Calculated properties

tetragonal ordered Mg₀.₁₂₅Cd₀.₁₂₅Hg₀.₇₅S (space group P4̄2m, #111), Br(S) (next to 1 Cd and 3 Hg), 1 in 16 by r2SCAN => a-axis lattice constant 5.943 Å, unit cell dimension c 11.86 Å, mean distance between the dopant and its 4 nearest neighbours 2.948 Å, volume change per atom 2.640 %
orthorhombic LaBrI₂ (space group Cmcm, #63) by r2SCAN+D3(BJ) => conduction-band effective mass 2.01 m0